Crystal & Space group & System & Functional & Result \\
\hline
Ca1 Mn1 Sn1 & P4/nmm & same cell size and shape as CaRhSn & hybrid DFT (HSE06) & net spin moment 1.6 Bohr magnetons per atom \\
Ga1 In1 S1 Te2 & Cm & - & r2SCAN+D3(BJ) & electron effective mass 0.17 m₀ \\
Au1 Cu1 Pd1 Sn2 & P3m1 & - & PET-MAD-S 1.6 (machine-learned potential) & lowest ω_opt(Γ) (< 0 if imaginary) 32.32 1/cm \\
Hf2 Sb1 W1 & P4/mmm & - & DFT (r2SCAN) & in-plane ρλ product 15.21 10⁻¹⁶ Ω m²; out-of-plane (c-axis) ρλ product 8.512 10⁻¹⁶ Ω m² \\